First-principles data

formula & symmetry & functional & mh* (harmonic average over directions) [m_e] \\
\hline
SbAlSe₂Te & R3m & r2SCAN & 0.291 \\